First-principles data

compound & system & functional & remark & result \\
\hline
O diffusion along the Σ7 (21-30)[0001] symmetric tilt grain boundary in hcp Ru & - & RPBE & the same calculation in r2SCAN missed its lab check & energy change on segregation from the lowest-energy site in bulk Ru (negative if energetically favourable) -1.91 eV \\
chlorinated monoclinic HfO$_2$(-111) surface at a Cl coverage of 9.2 nm⁻² & ligand transfer Cl* + Si(CH3)3(NMe2) → NMe2* + SiCl(CH3)3, which hands NMe2 to a top Hf atom (originally bonded to 4 O and 3 Cl), surface unit cell of 1.31 nm² & HSE06-D3(BJ)//r2SCAN+rVV10 & not checked against measurements; includes the strain of a crowded layer & adsorption energy before reaction (negative if bound) -0.62 eV; energy of the separated products relative to the separated reactants, in the most stable surface configuration found 0.82 eV \\